Computed values

At the DD-PBE0 on HSE06 geometries level, Cr on Si's site in Si2N2O [Cmc21] (charge 0, spin 1, about C1 symmetry, nucleus: Si with 1 O at 1.62 Å and 3 N at 1.71 to 1.73 Å, 2.98 Å from the atom with the most spin, mean of 3 alike) (remark: the isotropic part lacks core polarization) shows a ²⁹Si isotropic hyperfine coupling constant of -9.41 MHz and an anisotropic part b of the silicon-29 hyperfine interaction (where A∥ = a + 2b) of -0.98 MHz.
According to HSE06 hybrid DFT, Tc incorporated on the Ti sublattice in rutile TiO$_{2}$ (total spin moment of 1 μB in the +2 charge state and 2 μB in the +1 charge state) (remark: depends on the cell's size; the host also self-traps holes; such energies were too low in their lab check) has a vertical photoluminescence energy for hole capture at charge +1 of 0.51 eV and a vertical photoionization energy for hole emission from charge state +2 of 2.35 eV.
According to r2SCAN meta-GGA, interstitial Br (Br$_{\mathrm{i}}$) diffusion in Ti$_{5}$Si$_{3}$ [P6$_{3}$/mcm] (remark: not checked against measurements) has a migration barrier for 3D diffusion without ZPE correction of 6.72 eV and a migration energy for three-dimensional diffusion including zero-point energy of 6.71 eV.
At the DFT-LDA level, ZrO$_{2}$ (monoclinic, P21/c) with an Se anion-site fraction of 3.12% (unstrained Zr$_{32}$O$_{62}$Se$_{2}$ supercell) (remark: not checked against measurements) shows a calculated energy band gap (counting any defect levels) of 2.38 eV.
According to RPBE//rev-vdW-DF2, SiH$_{3}$SiHSiH$_{3}$ adsorbed on Si-terminated MnP-type RhSi(011) (axes b < a < c) precovered with 8.8 Cl per nm² (in-plane cell area 1.58 nm²) (remark: the same calculation in rev-vdW-DF2 missed its lab check on clean surfaces; an adsorbed state may be short-lived; an adsorbate has partly split) has a coverage-induced change in adsorption energy from the clean surface (positive if weaker) of 1.10 eV.
According to HSE06-D3(BJ)//r2SCAN+rVV10, the reaction O-H* + Ga(iPr)3 → O-Ga(iPr)2* + C3H8 (first ligand exchange) on hydroxylated (010) surface of β-Ga$_{2}$O$_{3}$ with terminal and bridging OH densities of 5.8 and 5.8 nm⁻², respectively (A = 1.37 nm² per surface cell) (remark: not checked against measurements) has a pre-reaction adsorption energy, negative when bound of -1.38 eV, a net reaction energy including product desorption, from separated reactants to separated products of -2.02 eV, an E(separated products, best site found) − E(separated reactants) of -2.33 eV, a reaction energy ΔE, separated reactants → adsorbed products (before desorption) of -2.32 eV and an energy of desorption of the gaseous product of 0.29 eV.
According to harmonic transition-state theory on r2SCAN+rVV10//rev-vdW-DF2, the reaction Ru(Me-amd)2(CO)2* → Ru(Me-amd)2(CO)* + CO* on Ru(10-15) precovered with 5.9 O per nm² (1.69 nm² cell, Me-amd: N,N'-dimethylacetamidinate) (remark: the same calculation in rev-vdW-DF2 missed its lab check on clean surfaces' barriers; the layer rearranges into a higher form than its reference, and a lower one may exist; the search may have missed a lower arrangement of the layer; only an estimate, as no saddle converged; may be too fast, as any rise to the separated fragments isn't counted) has a log₁₀ of the forward rate constant k$_{f}$ (s⁻¹) at 200 °C of 3.8, a log₁₀ of the forward rate constant k$_{f}$ (s⁻¹) at 300 °C of 5.4, a log₁₀ of the forward rate constant k$_{f}$ (s⁻¹) at 400 °C of 6.6 and a base-10 logarithm of the reaction probability per incident gas molecule at 300 °C, if not blocked by the layer of 0.0.
According to r2SCAN meta-GGA, an H atom (neighbours Zn at 1.61 Å (which has 3 O), Zn at 1.64 Å (3 O); nearest O at 2.53 and 2.78 Å) at an O vacancy holding two H (charge 0; as two H on metals; the missing O was bonded to 4 Zn; nearest metals Zn at 1.6 Å, Zn at 2.1 Å, Zn at 2.1 Å, Zn at 2.7 Å and Zn at 3.5 Å) in amorphous Ga-Zn oxide (Ga:Zn = 1:5) (remark: such values missed their lab check, which had only other elements; a learned potential made the glass; includes a lasting rearrangement of the glass) has a ²H QCC (C_Q) of 0.087 MHz and a η$_{Q}$ of 0.24.
According to r2SCAN meta-GGA, Sb migration by the vacancy mechanism in Nb2N [P-31m] (on Nb's site, paired with a vacancy of Nb) (remark: not checked against measurements; activation energies built on it missed their lab check) has a migration energy in the (001) plane of 4.10 eV, an upper bound on the migration barrier for three-dimensional diffusion of 4.43 eV and a maximum saddle-point energy of the dopant-moving jumps, with the lowest dopant–vacancy pair as zero of 4.10 eV.
At the HSE06 hybrid DFT level, Ag incorporated on the Nb sublattice in ferroelectric LiNbO$_{3}$ [R3c] shows a minimum Ag–O interatomic distance in charge state +6 of 1.92 Å, a Δr(Ag) from the lattice site, q = +6 of 0.40 Å, a minimum Ag–O interatomic distance in charge state +5 of 1.93 Å, a Δr(Ag) from the lattice site, q = +5 of 0.41 Å, a minimum Ag–O interatomic distance in charge state +4 of 1.95 Å and a Δr(Ag) from the lattice site, q = +4 of 0.36 Å.
At the PBE0-D3(BJ)//ωB97X-D3(BJ) level, the gas-phase reaction of MoO₂F₂ with (CH₃)₂NNH₂ giving MoO₂(CH₃N(CH₃)NH)F and HF (remark: the same calculation in ωB97M-V missed its lab check on activation energies; the saddle lies below the separated products) shows an enthalpy of the singlet transition state relative to the separated reactants at 298 K of -6.7 kJ mol⁻¹.
According to PBEsol ΔSCF on r2SCAN+rVV10 geometries, a surface Ga atom (bonded to 3 N, and to Cl of the adsorbate; 1.7 Å below the adsorbate-free surface's top heavy atom) beside reacted SiMe3Cl (split into C3H10OSi (with OH from the slab, with no bond to the surface) and Cl (on Ga)) on GaN(10-10) with one OH on each surface Ga atom and one H on each surface N atom (coverage 1.01 × 10¹⁴ cm⁻²) (remark: its lab check passed, but had no case like this; other products may be lower) has a Ga 2p3/2 chemical shift referenced to the substrate's own Ga 2p3/2 line of 0.46 eV.
At the r2SCAN on r2SCAN+rVV10 geometries level, a surface Si atom (bonded to O and 2 Ge, and to O of the adsorbate; 1.2 Å below the adsorbate-free surface's top heavy atom) beside adsorbed atomic O on Si0.5Ge0.5(100), with OH on each dimer's Si and H on its Ge, on alternate sides of the row (coverage 0.82 per nm²) (remark: one random arrangement of the alloy; a bond of the surface opens) shows a ground-state partial charge on Si from Bader analysis of 1.90 e and a final-state Bader charge of Si, including the core-hole charge of 1.42 e.
According to r2SCAN+rVV10//rev-vdW-DF2, CH$_{2}$CCHCCH(ads) → CH$_{2}$CCH(ads) + CHC(ads) on NiAl(100) with Al termination (remark: not checked against measurements) has a surface reaction energy ΔE, each adsorbate in its own cell of -0.25 eV.
At the r2SCAN meta-GGA level, a Hf–O defect pair (Hf$_{\mathrm{In}}$–O$_{\mathrm{i}}$) in bixbyite In$_{2}$O$_{3}$ [Ia-3] (charge -1, C1 symmetry, local vibrational mode: the 5th highest of 5, mostly of atoms other than the defect's O) (remark: may lie within the host's longitudinal optical band) shows a normalised kinetic energy distribution (KED) weight in the mode for a neighbouring O atom 2.58 Å away from the defect's O of 0.18, a normalised kinetic energy distribution (KED) weight in the mode for a neighbouring O atom 2.64 Å away from the defect's O of 0.13, a normalised kinetic energy distribution (KED) weight in the mode for a neighbouring O atom 2.66 Å away from the defect's O of 0.08 and a KE(defect O)/KE(mode) of 0.05.
At the RPBE//rev-vdW-DF2 level, Al(C$_{2}$H$_{5}$)$_{3}$Cl(ads) → Al(C$_{2}$H$_{5}$)$_{2}$Cl(ads) + C$_{2}$H$_{5}$(ads) on η2-phase CuAl(001), Al/Cu-terminated, Miller indices referred to axes b < c < a (remark: this method puts whole depositions too far uphill) shows a surface reaction energy ΔE, each adsorbate in its own cell of -0.70 eV.